DFT results

When an In-on-Fe substitution (InFe) in orthorhombic FeTe (#67) (-2.4% (001) epitaxial strain, dopant fraction 1/16) is calculated with DFT (r2SCAN), the density of states N(E) averaged over approximately E_F ± 0.4 eV is 0.585 states/eV per atom, the spin polarisation near the Fermi level is -5.89 %, the total spin moment m_s of the cell is 2.131 μB and the maximum atom-resolved spin moment is 2.750 μB. When B20 NiSi (#198) is calculated with DFT (PBE), the density of states N(E) averaged over approximately E_F ± 0.4 eV is 0.360 states/eV per atom. In the lab, bulk ZrSiO4 (body-centred tetragonal, I41/amd) shows a band gap of 6.5 eV (approximate). We ran HSE06@PBE on tetragonal ZrSiO4(100) (#119) (7.5 Å thin film) and found that its calculated electronic band gap is 4.85 eV. We ran DFT (PBE) on a film, in (100) orientation, of MgZnF4 (thickness ≈ 13 Å, indexed as {110} in the underlying tetragonal cell, Br substituted for the outermost F) and found that its workfunction is 5.38 eV. When a free-standing 2D crystal of rhombohedral ScSbSeTe2 (#160) (N = 2 layers) is calculated with r2SCAN+D3(BJ), the energy of cleavage is 0.40 J/m2. When RuIr3Si8 (Cmmm) is calculated with PET-OMAD-S (machine-learned potential), the ΔE_f is -0.51 eV/atom. In the lab, CdTe (F-43m) shows a band gap of 1.45 eV (298 K). When CdTe is calculated with hybrid DFT (HSE06), the calculated electronic band gap is 1.42 eV. When a free-standing 2D crystal of CdI2-type HfSe2 (N = 3 layers) is calculated with DFT (r2SCAN), the valence band maximum below the vacuum level is 5.77 eV. When a neutral C vacancy (VC) (site 3 of 3) in triclinic Hf2Ti4C3N3 (#1) (24-atom cell, μ_i = μ_i(pure element)) is calculated with DFT (r2SCAN), the E_form is 1.54 eV. When a Lu-on-Zr substitution (LuZr) in cubic ZrPtSi (#216) (1 of 8 replaced) is calculated with DFT (PBE), the calculated maximum bandgap in the neighbourhood of the Fermi energy is 1.285 eV and the calculated E_LUMO − E_HOMO is 0.000 eV. In experiments on HfN (Fm-3m), the work function is 3.7 eV. When rock-salt HfN(001) (6.7 Å thin film) is calculated with DFT (PBE), the workfunction is 2.17 eV. When orthorhombic MnFeCoNi(110) (#25) (4.0 Å thin film) is calculated with DFT (LDA) (remark: doubtful: it includes the strain energy of another functional's geometry), the surface energy is 2.78 J/m2. Experimentally, Co (β (HCP), P63/mmc) has a mean surface energy of 2.1 J/m². We ran EAM (force field) on α-Co(10-10) (10.8 Å thin film) and found that its surface energy is 2.40 J/m2. When monoclinic TiMoNi4(110) (#12) (5.0 Å thin film) is calculated with DFT (PBE), the workfunction is 3.81 eV. We ran PET-OMat-S (machine-learned potential) on hexagonal Ta3Nb2WC6 (#189) and found that its isotropic shear modulus μ (Hill approximation) is 137.5 GPa, its isotropic Young's modulus in the Voigt–Reuss–Hill (VRH) scheme is 356.1 GPa, its maximum phonon frequency at Γ (simulation cell) is 663.9 cm⁻¹, its E_mix (ref. TaNbC2 and TaWC2, both P-6m2) is 3.578 meV atom⁻¹, its ν_VRH is 0.295 and its polycrystalline longitudinal sound velocity is 6.310 km/s. We ran PW91 on orthorhombic La2Ni2Ga3Al(100) (#65) (10.6 Å thin film) (remark: doubtful: it includes the strain energy of another functional's geometry) and found that its surface energy is 1.32 J/m2.